Simulation summary

Ti2ZnAl (#123), (110) slab, 9.9 Å film by HSE06 -> theoretical bandgap 0.00 eV